Simulation summary

We ran r2SCAN on NaCuThTeS₂ in No. 63 (remark: without LO-TO splitting) and found that its top optical phonon is 276 cm⁻¹.